Relaxed structures from a DFT study of interstitial H at the coincidence interface of Al3Sc(111) with N-terminated wurtzite AlN(000-1)

They can include metastable forms and reference structures, such as a clean host or a free molecule. Learned potentials proposed many of the starting structures, and made any amorphous part.

A periodic cell (Al133HN52Sc27), relaxed in r2SCAN with the first 42 atoms held:
213
Lattice="11.5584 0 0 -5.7792 10.0099 0 0.4357 -1.8215 26.6868" pbc="T T T"
Al 9.463 2.091 21.524
N 1.896 -0.734 21.646
N 5.02 0.044 21.645
N 8.093 0.797 21.587
N -0.288 1.554 21.588
N 5.932 3.157 21.632
N -2.54 3.924 21.591
N 0.586 4.606 21.641
N 3.678 5.422 21.628
N -1.651 6.96 21.646
N 4.521 8.515 21.634
N 2.839 2.342 21.706
N 6.767 6.238 21.708
N 1.432 7.695 21.701
Al 0.093 -0.245 22.242
Al 3.24 0.523 22.241
Al 6.345 1.363 22.238
Al 4.173 3.673 22.249
Al -1.172 5.153 22.244
Al 1.919 5.875 22.246
Al 4.947 6.727 22.242
Al -3.413 7.491 22.241
Al -0.34 8.261 22.237
Al 8.54 -0.987 22.253
Al 1.031 2.829 22.266
Al 7.252 4.425 22.26
Al 2.216 -0.417 24.783
Al 5.123 -0.433 24.786
Al 5.075 4.538 24.823
Al 2.209 4.629 24.821
Al -2.12 7.066 24.789
Al 3.72 7.064 24.816
Al 8.05 -0.421 24.884
Al 10.939 -0.405 24.853
Al 6.552 2.018 24.858
Al 0.74 2.106 24.886
Sc 3.612 2.074 24.883
Al 7.989 4.525 24.888
Al -0.712 4.599 24.859
Sc 6.587 7.032 24.88
Sc 0.801 7.121 24.885
Sc 9.444 2.069 24.973
Al 3.235 2.215 0.534
Al 1.772 4.748 0.537
Al 4.673 4.711 0.52
Al 0.327 7.236 0.519
Al 6.105 7.206 0.537
Al -3.988 9.739 0.533
Al -1.116 9.731 0.533
Al 1.812 9.729 0.535
Al 4.69 9.736 0.519
Sc 0.366 2.247 0.575
Sc 6.128 2.19 0.576
Al 9.03 2.214 0.573
Al -1.11 4.747 0.575
Al 7.546 4.711 0.574
Sc -2.583 7.237 0.58
Sc 3.23 7.229 0.576
Al 6.123 0.549 2.917
Sc 9.015 0.545 2.911
Al 0.344 0.556 2.916
Sc 3.232 0.554 2.91
Al 4.675 3.049 2.919
Al -1.103 3.062 2.938
Al 1.787 3.064 2.912
Al 7.566 3.05 2.941
Al -2.557 5.559 2.943
Sc 0.342 5.572 2.912
Al 3.225 5.563 2.921
Sc 6.107 5.554 2.914
Al -4.002 8.059 2.915
Al -1.112 8.064 2.919
Al 1.789 8.062 2.921
Al 4.672 8.055 2.918
Al 1.778 1.388 5.269
Al 4.681 1.389 5.282
Al 7.576 1.373 5.295
Al 10.446 1.378 5.285
Al 0.342 3.906 5.28
Sc 3.222 3.892 5.269
Al 6.113 3.895 5.298
Sc 9.008 3.889 5.333
Al -1.098 6.394 5.297
Al 1.784 6.396 5.297
Al 4.668 6.39 5.297
Al 7.544 6.387 5.295
Al -2.552 8.885 5.276
Sc 0.341 8.896 5.269
Al 3.227 8.887 5.292
Sc 6.112 8.886 5.267
Al 4.621 -0.281 7.647
Al 10.447 -0.259 7.641
Al 1.808 -0.24 7.619
Al 3.25 2.177 7.644
Sc 0.327 2.285 7.611
Al 7.531 -0.308 7.681
Sc 6.17 2.193 7.653
Al 9.015 2.215 7.71
Al -1.102 4.734 7.701
Al 1.812 4.708 7.67
Al 4.694 4.703 7.655
Al 7.553 4.722 7.703
Sc -2.599 7.197 7.656
Al 0.313 7.225 7.651
Sc 3.223 7.217 7.693
Al 6.107 7.26 7.678
Al 0.463 0.64 9.805
Al 4.711 2.891 9.89
Al -1.269 8.114 9.901
Al 5.927 0.384 10.027
Al 2.015 2.964 10.01
Al 3.305 5.504 10.045
Al 1.711 8.016 10.038
Al 4.668 8.138 10.041
Al -4.054 8.315 10.012
Sc 8.921 0.547 10.102
Al 7.573 3.051 10.122
Al -2.54 5.549 10.124
Sc 0.386 5.493 10.075
Sc 6.174 5.638 10.092
Al -1.036 3.025 10.177
Sc 3.172 0.595 11.947
Sc 0.071 -0.484 12.264
Al 6.395 1.561 12.345
Sc 3.866 3.833 12.297
Al -3.221 7.337 12.318
Sc -0.005 8.387 12.294
Al 9.319 2.238 12.449
Al 0.881 2.699 12.379
Al 7.419 4.431 12.434
Al -1.263 4.993 12.431
Al 1.945 6.196 12.429
Al 4.765 6.63 12.431
Al 2.972 8.849 12.444
H 1.337 0.966 12.508
N 3.259 0.552 14.195
N 6.376 1.343 14.292
N 0.975 2.856 14.309
N -3.426 7.465 14.253
N 8.57 -0.982 14.396
N 0.105 -0.246 14.396
N 9.451 2.08 14.371
N 4.105 3.64 14.361
N 7.238 4.419 14.357
N -1.196 5.167 14.355
N 1.896 5.937 14.376
N 5.01 6.703 14.373
N -0.305 8.269 14.355
Al 1.929 -0.72 14.795
Al 5.003 0.067 14.814
Al 2.783 2.314 14.809
Al 5.89 3.139 14.844
Al 6.787 6.214 14.847
Al -1.637 6.979 14.836
Al 8.129 0.803 14.884
Al -0.337 1.549 14.884
Al -2.541 3.886 14.874
Al 0.576 4.654 14.861
Al 3.671 5.433 14.897
Al 1.462 7.737 14.889
Al 4.564 8.493 14.899
N 1.928 -0.74 16.723
N 5.011 0.055 16.733
N 2.786 2.328 16.724
N -1.658 6.971 16.746
N 8.125 0.815 16.811
N -0.33 1.578 16.806
N 5.903 3.125 16.751
N -2.541 3.882 16.803
N 0.576 4.646 16.765
N 3.677 5.425 16.793
N 6.797 6.215 16.752
N 1.45 7.73 16.782
N 4.56 8.492 16.797
Al 8.562 -1.009 17.302
Al 0.14 -0.246 17.263
Al 3.236 0.548 17.287
Al 6.327 1.334 17.287
Al 9.458 2.092 17.343
Al 1.034 2.858 17.29
Al 4.116 3.618 17.279
Al 7.223 4.421 17.284
Al -1.194 5.183 17.283
Al 1.897 5.937 17.31
Al 5.018 6.704 17.311
Al -3.427 7.482 17.295
Al -0.326 8.262 17.28
N 8.545 -1.021 19.201
N 0.139 -0.253 19.173
N 3.232 0.549 19.198
N 6.316 1.332 19.184
N 1.058 2.854 19.191
N 4.127 3.623 19.191
N 7.218 4.439 19.188
N -1.186 5.193 19.183
N 1.896 5.931 19.211
N 5.012 6.709 19.212
N -3.43 7.477 19.204
N -0.324 8.259 19.196
N 9.461 2.091 19.337
Al 1.909 -0.743 19.743
Al 5.002 0.038 19.742
Al 8.043 0.739 19.683
Al -0.214 1.537 19.68
Al 5.904 3.138 19.738
Al -2.565 3.995 19.683
Al 0.582 4.639 19.747
Al 3.679 5.42 19.733
Al -1.648 6.979 19.742
Al 4.554 8.501 19.737
Al 2.826 2.344 19.772
Al 6.775 6.226 19.774
Al 1.437 7.707 19.766

A periodic cell (Al133HN52Sc27), relaxed in r2SCAN with the first 42 atoms held:
213
Lattice="11.5584 0 0 -5.7792 10.0099 0 0.4357 -1.8215 26.6868" pbc="T T T"
Al 9.463 2.091 21.524
N 1.896 -0.734 21.646
N 5.02 0.044 21.645
N 8.093 0.797 21.587
N -0.288 1.554 21.588
N 5.932 3.157 21.632
N -2.54 3.924 21.591
N 0.586 4.606 21.641
N 3.678 5.422 21.628
N -1.651 6.96 21.646
N 4.521 8.515 21.634
N 2.839 2.342 21.706
N 6.767 6.238 21.708
N 1.432 7.695 21.701
Al 0.093 -0.245 22.242
Al 3.24 0.523 22.241
Al 6.345 1.363 22.238
Al 4.173 3.673 22.249
Al -1.172 5.153 22.244
Al 1.919 5.875 22.246
Al 4.947 6.727 22.242
Al -3.413 7.491 22.241
Al -0.34 8.261 22.237
Al 8.54 -0.987 22.253
Al 1.031 2.829 22.266
Al 7.252 4.425 22.26
Al 2.216 -0.417 24.783
Al 5.123 -0.433 24.786
Al 5.075 4.538 24.823
Al 2.209 4.629 24.821
Al -2.12 7.066 24.789
Al 3.72 7.064 24.816
Al 8.05 -0.421 24.884
Al 10.939 -0.405 24.853
Al 6.552 2.018 24.858
Al 0.74 2.106 24.886
Sc 3.612 2.074 24.883
Al 7.989 4.525 24.888
Al -0.712 4.599 24.859
Sc 6.587 7.032 24.88
Sc 0.801 7.121 24.885
Sc 9.444 2.069 24.973
Al 3.231 2.216 0.534
Al 4.671 4.713 0.519
Al 1.768 4.751 0.537
Al 0.325 7.237 0.52
Al 6.103 7.208 0.536
Al -3.991 9.741 0.533
Al -1.119 9.732 0.533
Al 1.809 9.731 0.536
Al 4.687 9.739 0.518
Sc 0.363 2.249 0.578
Sc 6.125 2.191 0.573
Al 9.027 2.216 0.573
Al -1.112 4.749 0.576
Al 7.544 4.712 0.573
Sc -2.586 7.239 0.579
Sc 3.228 7.231 0.576
Al 6.119 0.549 2.912
Sc 9.014 0.547 2.912
Al 0.34 0.56 2.919
Sc 3.222 0.555 2.91
Al -1.105 3.063 2.943
Al 1.781 3.066 2.913
Al 4.669 3.052 2.914
Al 7.563 3.053 2.936
Al -2.561 5.561 2.943
Sc 0.337 5.573 2.914
Al 3.22 5.566 2.918
Sc 6.103 5.558 2.911
Al -4.006 8.061 2.917
Al -1.116 8.066 2.92
Al 1.786 8.065 2.92
Al 4.669 8.059 2.92
Al 1.767 1.394 5.275
Al 4.671 1.392 5.268
Al 7.569 1.377 5.278
Al 10.443 1.38 5.3
Al 0.337 3.909 5.293
Sc 3.217 3.901 5.263
Al 6.108 3.901 5.283
Sc 8.999 3.891 5.334
Al -1.105 6.396 5.297
Al 1.777 6.399 5.298
Al 4.661 6.4 5.292
Al 7.538 6.389 5.297
Al -2.559 8.889 5.282
Sc 0.338 8.9 5.269
Al 3.226 8.894 5.295
Sc 6.112 8.892 5.27
Al 4.615 -0.281 7.641
Al 1.802 -0.237 7.65
Al 3.243 2.18 7.612
Sc 6.17 2.198 7.605
Al 4.689 4.718 7.635
Al 7.528 -0.299 7.672
Al 10.456 -0.257 7.655
Al 9.006 2.211 7.703
Sc 0.329 2.277 7.656
Al -1.109 4.732 7.704
Al 1.813 4.714 7.676
Al 7.546 4.718 7.711
Sc -2.609 7.194 7.655
Al 0.304 7.218 7.655
Sc 3.217 7.234 7.692
Al 6.104 7.265 7.682
Al 4.672 2.902 9.79
Al 0.451 0.662 9.899
Al -1.277 8.104 9.895
Al 5.909 0.392 9.999
Al 2.023 2.972 10.015
Al 3.292 5.524 10.038
Al 1.693 8.017 10.039
Al 4.665 8.148 10.046
Al -4.061 8.31 10.025
Sc 8.909 0.542 10.086
Al -1.125 3.047 10.125
Al -2.558 5.542 10.125
Sc 0.38 5.466 10.09
Sc 6.151 5.627 10.102
Al 7.487 3.006 10.178
Sc 3.319 0.588 11.954
Sc 0.072 -0.552 12.307
Al 0.78 2.722 12.338
Sc 3.912 3.806 12.254
Al -3.229 7.327 12.326
Sc -0.024 8.369 12.295
Al 6.332 1.461 12.38
Al 9.351 2.208 12.441
Al 7.461 4.45 12.439
Al -1.264 4.981 12.435
Al 1.943 6.2 12.429
Al 4.757 6.64 12.431
Al 2.97 8.856 12.445
H 4.615 1.995 12.457
N 3.236 0.531 14.189
N 6.381 1.346 14.315
N 0.993 2.853 14.279
N -3.421 7.451 14.264
N 8.574 -0.982 14.401
N 0.133 -0.243 14.38
N 9.456 2.072 14.367
N 4.11 3.658 14.37
N 7.241 4.41 14.355
N -1.192 5.159 14.359
N 1.899 5.938 14.372
N 5.013 6.705 14.374
N -0.304 8.259 14.359
Al 1.943 -0.741 14.813
Al 5.001 0.057 14.81
Al 2.796 2.318 14.792
Al -1.632 6.968 14.842
Al 8.132 0.803 14.891
Al -0.323 1.554 14.864
Al 5.886 3.142 14.857
Al -2.538 3.877 14.874
Al 0.585 4.65 14.853
Al 3.673 5.432 14.898
Al 6.788 6.204 14.85
Al 1.466 7.734 14.889
Al 4.567 8.491 14.897
N 1.929 -0.746 16.731
N 5.009 0.052 16.73
N 2.789 2.326 16.716
N 8.128 0.814 16.815
N -0.323 1.577 16.793
N 5.905 3.126 16.76
N -2.538 3.877 16.804
N 0.581 4.642 16.76
N 3.678 5.431 16.797
N 6.799 6.21 16.755
N -1.655 6.966 16.75
N 1.452 7.729 16.782
N 4.568 8.497 16.792
Al 8.565 -1.01 17.301
Al 0.144 -0.243 17.266
Al 3.237 0.549 17.287
Al 6.327 1.332 17.286
Al 9.464 2.089 17.341
Al 1.039 2.855 17.286
Al 4.115 3.62 17.276
Al 7.226 4.418 17.288
Al -1.189 5.178 17.281
Al 1.899 5.936 17.311
Al 5.02 6.705 17.312
Al -3.424 7.476 17.3
Al -0.325 8.26 17.279
N 8.547 -1.023 19.2
N 0.141 -0.251 19.174
N 3.233 0.55 19.198
N 6.316 1.33 19.183
N 1.06 2.852 19.188
N 4.127 3.623 19.19
N 7.22 4.438 19.191
N -1.184 5.191 19.182
N 1.896 5.93 19.211
N 5.014 6.71 19.212
N -3.429 7.476 19.206
N -0.323 8.259 19.196
N 9.464 2.09 19.335
Al 1.911 -0.743 19.743
Al 5.003 0.037 19.743
Al 8.045 0.738 19.682
Al -0.212 1.538 19.682
Al 5.904 3.137 19.738
Al -2.563 3.994 19.683
Al 0.584 4.638 19.747
Al 3.679 5.42 19.732
Al -1.646 6.977 19.742
Al 4.555 8.501 19.738
Al 2.828 2.344 19.772
Al 6.776 6.225 19.775
Al 1.438 7.706 19.766

A periodic cell (Al133HN52Sc27), relaxed in r2SCAN with the first 42 atoms held:
213
Lattice="11.5584 0 0 -5.7792 10.0099 0 0.4357 -1.8215 26.6868" pbc="T T T"
Al 9.463 2.091 21.524
N 1.896 -0.734 21.646
N 5.02 0.044 21.645
N 8.093 0.797 21.587
N -0.288 1.554 21.588
N 5.932 3.157 21.632
N -2.54 3.924 21.591
N 0.586 4.606 21.641
N 3.678 5.422 21.628
N -1.651 6.96 21.646
N 4.521 8.515 21.634
N 2.839 2.342 21.706
N 6.767 6.238 21.708
N 1.432 7.695 21.701
Al 0.093 -0.245 22.242
Al 3.24 0.523 22.241
Al 6.345 1.363 22.238
Al 4.173 3.673 22.249
Al -1.172 5.153 22.244
Al 1.919 5.875 22.246
Al 4.947 6.727 22.242
Al -3.413 7.491 22.241
Al -0.34 8.261 22.237
Al 8.54 -0.987 22.253
Al 1.031 2.829 22.266
Al 7.252 4.425 22.26
Al 2.216 -0.417 24.783
Al 5.123 -0.433 24.786
Al 5.075 4.538 24.823
Al 2.209 4.629 24.821
Al -2.12 7.066 24.789
Al 3.72 7.064 24.816
Al 8.05 -0.421 24.884
Al 10.939 -0.405 24.853
Al 6.552 2.018 24.858
Al 0.74 2.106 24.886
Sc 3.612 2.074 24.883
Al 7.989 4.525 24.888
Al -0.712 4.599 24.859
Sc 6.587 7.032 24.88
Sc 0.801 7.121 24.885
Sc 9.444 2.069 24.973
Al 3.239 2.218 0.536
Al 4.677 4.713 0.521
Al 1.776 4.751 0.538
Al 0.332 7.238 0.52
Al 6.11 7.21 0.539
Al -3.986 9.742 0.535
Al -1.113 9.733 0.534
Al 1.816 9.731 0.536
Al 4.694 9.74 0.52
Sc 0.37 2.25 0.579
Sc 6.133 2.192 0.575
Al 9.035 2.216 0.574
Al -1.105 4.749 0.576
Al 7.55 4.713 0.574
Sc -2.579 7.239 0.579
Sc 3.235 7.231 0.577
Sc 9.026 0.549 2.915
Al 0.352 0.562 2.923
Sc 3.235 0.559 2.913
Al 6.131 0.553 2.913
Al -1.093 3.065 2.943
Al 1.794 3.067 2.919
Al 4.682 3.053 2.918
Al 7.574 3.054 2.94
Al -2.549 5.563 2.942
Sc 0.35 5.573 2.915
Al 3.234 5.566 2.923
Sc 6.115 5.559 2.916
Al -3.996 8.065 2.917
Al -1.105 8.068 2.917
Al 1.798 8.065 2.919
Al 4.681 8.061 2.923
Al 1.789 1.397 5.287
Al 4.692 1.394 5.275
Al 7.587 1.38 5.288
Al 10.461 1.385 5.305
Al 0.356 3.91 5.298
Sc 3.238 3.898 5.276
Al 6.126 3.903 5.292
Sc 9.019 3.897 5.333
Al -1.086 6.399 5.294
Al 1.795 6.4 5.298
Al 4.68 6.398 5.299
Al 7.556 6.396 5.293
Al -2.541 8.895 5.277
Sc 0.359 8.898 5.262
Al 3.244 8.895 5.295
Sc 6.128 8.896 5.279
Al 4.642 -0.274 7.611
Sc 6.181 2.216 7.629
Sc -2.59 7.21 7.641
Al 0.331 7.229 7.648
Al 7.546 -0.3 7.671
Al 1.821 -0.227 7.662
Al 10.465 -0.248 7.667
Al 3.271 2.183 7.654
Al 9.028 2.223 7.707
Sc 0.352 2.281 7.665
Al -1.093 4.742 7.709
Al 1.835 4.711 7.687
Al 4.705 4.714 7.658
Al 7.57 4.732 7.707
Sc 3.242 7.227 7.692
Al 6.123 7.271 7.686
Al 5.972 0.402 9.923
Al 0.463 0.672 9.918
Al 4.743 2.854 9.919
Al -1.266 8.156 9.86
Al 2.048 2.975 10.037
Al 3.32 5.512 10.047
Al 1.721 8.011 10.04
Al -4.051 8.309 10.034
Sc 8.91 0.553 10.105
Al -1.11 3.068 10.131
Al 7.576 3.067 10.114
Sc 0.403 5.486 10.093
Al -2.534 5.566 10.104
Sc 6.174 5.633 10.094
Al 4.671 8.15 10.052
Sc 3.295 0.541 11.951
Sc 0.067 -0.561 12.315
Al 6.324 1.547 12.342
Al 0.77 2.689 12.342
Sc 3.856 3.826 12.303
Al -3.21 7.322 12.338
Sc -0.077 8.291 12.286
Al 9.343 2.224 12.442
Al 7.436 4.446 12.434
Al -1.274 5.016 12.439
Al 1.97 6.184 12.435
Al 4.762 6.622 12.433
Al 2.954 8.851 12.451
H 5.077 0.086 12.591
N 3.196 0.556 14.195
N 6.379 1.358 14.29
N 0.973 2.855 14.282
N -3.434 7.458 14.273
N 8.564 -0.984 14.401
N 0.115 -0.245 14.384
N 9.447 2.076 14.364
N 4.097 3.632 14.364
N 7.233 4.416 14.355
N -1.202 5.154 14.367
N 1.896 5.93 14.376
N 5.007 6.702 14.377
N -0.304 8.229 14.379
Al 4.988 0.05 14.744
Al 1.926 -0.733 14.82
Al 2.764 2.313 14.813
Al 5.886 3.135 14.847
Al 8.119 0.805 14.881
Al -0.339 1.553 14.868
Al -2.548 3.879 14.877
Al 0.573 4.649 14.858
Al 3.668 5.428 14.899
Al 6.782 6.207 14.855
Al -1.642 6.963 14.851
Al 1.458 7.728 14.894
Al 4.555 8.489 14.902
N 1.921 -0.745 16.735
N 5.002 0.053 16.7
N 2.778 2.328 16.726
N 8.121 0.813 16.808
N -0.332 1.577 16.796
N 5.898 3.124 16.753
N -2.546 3.876 16.805
N 0.574 4.642 16.764
N 3.675 5.424 16.795
N 6.792 6.209 16.758
N -1.665 6.964 16.757
N 1.452 7.726 16.787
N 4.561 8.495 16.794
Al 8.558 -1.01 17.301
Al 0.137 -0.244 17.269
Al 3.238 0.546 17.28
Al 6.316 1.327 17.274
Al 9.455 2.088 17.341
Al 1.029 2.856 17.292
Al 4.112 3.616 17.279
Al 7.218 4.416 17.287
Al -1.197 5.178 17.284
Al 1.895 5.934 17.312
Al 5.015 6.702 17.313
Al -3.431 7.476 17.302
Al -0.331 8.265 17.265
N 8.544 -1.021 19.2
N 0.137 -0.252 19.175
N 3.232 0.548 19.195
N 6.312 1.328 19.177
N 1.055 2.852 19.192
N 4.125 3.622 19.192
N 7.216 4.437 19.191
N -1.187 5.19 19.185
N 1.894 5.928 19.212
N 5.009 6.709 19.213
N -3.433 7.475 19.208
N -0.326 8.26 19.19
N 9.46 2.089 19.335
Al 1.909 -0.743 19.742
Al 5 0.036 19.741
Al 8.04 0.738 19.681
Al -0.216 1.536 19.682
Al 5.902 3.135 19.737
Al -2.567 3.994 19.683
Al 0.581 4.638 19.747
Al 3.676 5.419 19.734
Al -1.648 6.978 19.739
Al 4.551 8.501 19.738
Al 2.825 2.342 19.771
Al 6.773 6.224 19.775
Al 1.434 7.707 19.763

A periodic cell (Al133HN52Sc27), relaxed in r2SCAN with the first 42 atoms held:
213
Lattice="11.5584 0 0 -5.7792 10.0099 0 0.4357 -1.8215 26.6868" pbc="T T T"
Al 9.463 2.091 21.524
N 1.896 -0.734 21.646
N 5.02 0.044 21.645
N 8.093 0.797 21.587
N -0.288 1.554 21.588
N 5.932 3.157 21.632
N -2.54 3.924 21.591
N 0.586 4.606 21.641
N 3.678 5.422 21.628
N -1.651 6.96 21.646
N 4.521 8.515 21.634
N 2.839 2.342 21.706
N 6.767 6.238 21.708
N 1.432 7.695 21.701
Al 0.093 -0.245 22.242
Al 3.24 0.523 22.241
Al 6.345 1.363 22.238
Al 4.173 3.673 22.249
Al -1.172 5.153 22.244
Al 1.919 5.875 22.246
Al 4.947 6.727 22.242
Al -3.413 7.491 22.241
Al -0.34 8.261 22.237
Al 8.54 -0.987 22.253
Al 1.031 2.829 22.266
Al 7.252 4.425 22.26
Al 2.216 -0.417 24.783
Al 5.123 -0.433 24.786
Al 5.075 4.538 24.823
Al 2.209 4.629 24.821
Al -2.12 7.066 24.789
Al 3.72 7.064 24.816
Al 8.05 -0.421 24.884
Al 10.939 -0.405 24.853
Al 6.552 2.018 24.858
Al 0.74 2.106 24.886
Sc 3.612 2.074 24.883
Al 7.989 4.525 24.888
Al -0.712 4.599 24.859
Sc 6.587 7.032 24.88
Sc 0.801 7.121 24.885
Sc 9.444 2.069 24.973
Al 3.232 2.218 0.535
Al 4.671 4.715 0.521
Al 1.769 4.753 0.538
Al 0.324 7.239 0.522
Al 6.103 7.21 0.538
Al -3.991 9.743 0.535
Al -1.118 9.733 0.535
Al 1.809 9.733 0.538
Al 4.687 9.74 0.52
Sc 6.126 2.193 0.576
Al 9.028 2.217 0.574
Sc 0.363 2.251 0.577
Al 7.544 4.714 0.575
Al -1.112 4.751 0.576
Sc -2.586 7.241 0.581
Sc 3.228 7.233 0.577
Al 0.34 0.563 2.92
Sc 3.225 0.558 2.913
Al 6.119 0.553 2.917
Sc 9.013 0.551 2.917
Al -1.106 3.067 2.941
Al 1.782 3.069 2.913
Al 4.671 3.054 2.917
Al 7.561 3.057 2.941
Al -2.561 5.566 2.945
Sc 0.336 5.577 2.915
Al 3.221 5.57 2.92
Sc 6.104 5.562 2.916
Al -4.006 8.066 2.921
Al -1.117 8.07 2.924
Al 1.785 8.069 2.925
Al 4.668 8.063 2.923
Al 1.771 1.401 5.275
Al 4.672 1.397 5.277
Al 7.566 1.38 5.292
Al 10.44 1.387 5.295
Al 0.335 3.915 5.289
Sc 3.218 3.906 5.262
Al 6.106 3.905 5.295
Sc 8.999 3.898 5.333
Al -1.106 6.402 5.304
Al 1.778 6.406 5.297
Al 4.663 6.401 5.298
Al 7.54 6.398 5.3
Al -2.559 8.898 5.288
Sc 0.336 8.904 5.278
Al 3.224 8.899 5.3
Sc 6.109 8.9 5.279
Al 3.237 2.19 7.611
Sc 6.153 2.195 7.638
Sc 0.312 2.278 7.633
Al 4.678 4.716 7.648
Al 4.61 -0.275 7.66
Al 7.523 -0.3 7.685
Al 1.798 -0.224 7.66
Al 10.448 -0.249 7.662
Al 8.997 2.222 7.707
Al -1.116 4.74 7.707
Al 1.809 4.717 7.672
Al 7.542 4.724 7.711
Sc -2.608 7.208 7.666
Al 0.306 7.222 7.665
Sc 3.222 7.235 7.693
Al 6.104 7.274 7.689
Al 0.474 0.711 9.927
Al 4.667 2.865 9.856
Al 1.986 3.007 9.927
Al -1.279 8.112 9.921
Al 5.932 0.385 10.035
Al 3.303 5.525 10.045
Al 1.711 8.012 10.047
Al 4.669 8.162 10.05
Al -4.064 8.328 10.033
Sc 8.913 0.559 10.098
Al -1.128 3.06 10.118
Al 7.543 3.057 10.1
Al -2.562 5.545 10.131
Sc 0.382 5.476 10.1
Sc 6.151 5.646 10.095
Sc 3.217 0.607 11.952
Sc 0.084 -0.549 12.315
Al 0.82 2.702 12.341
Sc 3.968 3.821 12.289
Al -3.185 7.346 12.324
Sc 0.005 8.387 12.301
Al 6.38 1.586 12.356
Al 9.315 2.227 12.442
Al 7.393 4.408 12.439
Al -1.277 4.979 12.434
Al 1.961 6.18 12.438
Al 4.763 6.657 12.435
Al 2.988 8.858 12.444
H 2.721 2.376 12.597
N 3.248 0.507 14.194
N 6.371 1.33 14.3
N 0.961 2.854 14.287
N -3.419 7.448 14.258
N 0.133 -0.243 14.385
N 9.448 2.071 14.366
N 4.13 3.659 14.382
N 7.244 4.414 14.366
N -1.198 5.16 14.354
N 1.901 5.933 14.379
N 5.017 6.707 14.376
N -0.298 8.257 14.359
N 2.795 9.025 14.398
Al 2.791 2.314 14.739
Al 1.945 -0.747 14.817
Al 5.001 0.05 14.819
Al -1.631 6.968 14.841
Al 8.127 0.799 14.886
Al -0.333 1.554 14.871
Al 5.897 3.135 14.853
Al -2.54 3.878 14.877
Al 0.577 4.647 14.855
Al 3.678 5.433 14.901
Al 6.792 6.204 14.852
Al 1.468 7.73 14.894
Al 4.567 8.492 14.899
N 1.928 -0.749 16.733
N 5.01 0.049 16.734
N 2.786 2.323 16.692
N -1.654 6.965 16.75
N 8.127 0.811 16.813
N -0.328 1.574 16.797
N 5.909 3.119 16.759
N -2.538 3.876 16.806
N 0.578 4.642 16.761
N 3.679 5.429 16.797
N 6.799 6.21 16.757
N 1.453 7.728 16.785
N 4.566 8.495 16.793
Al 8.565 -1.011 17.303
Al 0.142 -0.245 17.267
Al 3.235 0.553 17.28
Al 6.328 1.329 17.288
Al 9.462 2.088 17.342
Al 1.042 2.852 17.277
Al 4.113 3.612 17.264
Al 7.225 4.416 17.287
Al -1.19 5.177 17.284
Al 1.899 5.933 17.311
Al 5.021 6.703 17.313
Al -3.424 7.475 17.302
Al -0.324 8.258 17.282
N 8.547 -1.023 19.201
N 0.14 -0.253 19.175
N 3.232 0.55 19.194
N 6.317 1.328 19.185
N 1.061 2.851 19.184
N 4.126 3.62 19.184
N 7.219 4.437 19.19
N -1.184 5.19 19.184
N 1.896 5.929 19.211
N 5.013 6.709 19.213
N -3.428 7.475 19.208
N -0.323 8.257 19.198
N 9.463 2.089 19.337
Al 1.911 -0.743 19.742
Al 5.001 0.037 19.741
Al 8.044 0.737 19.683
Al -0.212 1.537 19.68
Al 5.903 3.136 19.736
Al -2.564 3.993 19.683
Al 0.584 4.636 19.745
Al 3.679 5.417 19.73
Al -1.646 6.976 19.743
Al 4.555 8.5 19.738
Al 2.827 2.344 19.77
Al 6.776 6.224 19.775
Al 1.438 7.705 19.766
